Computed values

formula  space group  method  result
titanium zirconium molybdenum carbide Ti<sub>6</sub>ZrMoC<sub>4</sub>  No. 160  HSE06  E<sub>form</sub> -0.7 eV per atom
Mg2BeS3  Cc  r²SCAN  lowest optical phonon frequency at Γ (imaginary shown as negative) 101.5 cm-1
Hf-Ni-Al compound Hf<sub>2</sub>NiAl<sub>3</sub>  No. 166  MACE-MPA-0 (machine-learned potential)  V/N 16 Å³/atom
yttrium scandium indium nitride YSc<sub>4</sub>InN<sub>6</sub>  No. 6  r²SCAN  theoretical band gap 0.9 eV